Within MACE-MPA-0 (machine-learned potential), tetragonal HfZrGe2O8 (space group I-4) ([001] axis strained uniaxially by -3%) is found to have a strain energy of 7.539 meV atom⁻¹ and a tension-positive uniaxial stress of -7.714 GPa.
zinc-blende hafnium carbide (space group F-43m) (+3% strain along [001], no Poisson relaxation) was studied in PBE, where its strain energy equals 7.336 meV atom⁻¹ and its tension-positive uniaxial stress equals 5.428 GPa.
monoclinic SnGe2SiO8 (space group P2/m) (-1% equibiaxial strain in (001)) was studied in rigid-ion Morse (force field), where its strain energy equals 2.772 meV atom⁻¹ and its average in-plane stress (tensile positive) equals -4.642 GPa.
rhombohedral Au5Ga (space group R32) (+1% equibiaxial strain in (11-20)) was studied in PBEsol (remark: doubtful), where its strain energy equals 1.080 meV atom⁻¹.
Within LDA, trigonal platinum disulfide (space group P-3m1) (-1% equibiaxial strain in (0001)) is found to have a strain energy of 2.665 meV atom⁻¹ and an average in-plane stress (tensile positive) of -2.559 GPa.
Within MACE-MPA-0 (machine-learned potential), orthorhombic Mo3Fe3Sn2 (space group Amm2) ([001] axis strained uniaxially by +1.2%) is found to have a strain energy of 0.615 meV atom⁻¹ and a tension-positive uniaxial stress of 1.087 GPa.
Within GFN1-xTB (tight binding), trigonal ordered MoS0.5Se1.5 (space group P3m1) (+1.5% (0001) biaxial strain, out-of-plane dimension fixed) (remark: doubtful: it relaxed to a cell whose proportions differ from the given one's by over 8%) is found to have a strain energy of 4.223 meV atom⁻¹ and an average in-plane stress (tensile positive) of 2.281 GPa.
α-tin monoxide (+1.2% equibiaxial strain in (001)) was studied in PBE+D3(BJ), where its strain energy equals 2.481 meV atom⁻¹ and its average in-plane stress (tensile positive) equals 1.889 GPa.
Within PET-OMat-S (machine-learned potential), monoclinic CaCd2ZnO4 (space group Pm) (+2.4% [010]/[001] shear strain) is found to have a strain energy of 0.582 meV atom⁻¹ and a stress in shear of 0.488 GPa.
Within PET-MAD-S 1.6 (machine-learned potential), HfZr3N4 (space group C2/m) (-2% uniaxial strain along [100]) is found to have a strain energy of 3.905 meV atom⁻¹ and a tension-positive uniaxial stress of -5.183 GPa.
Within PET-MAD-S 1.6+D3(BJ) (machine-learned potential), monoclinic ordered Si0.5Ge2.5N4 (space group Pm) (+0.75% [010]/[001] shear strain) is found to have a strain energy of 0.157 meV atom⁻¹ and a stress in shear of 0.568 GPa.
Within MACE-MPA-0 (machine-learned potential), TiSi2-type titanium digermanide (+1.5% strain along [010], no Poisson relaxation) is found to have a strain energy of 2.961 meV atom⁻¹ and a tension-positive uniaxial stress of 3.856 GPa.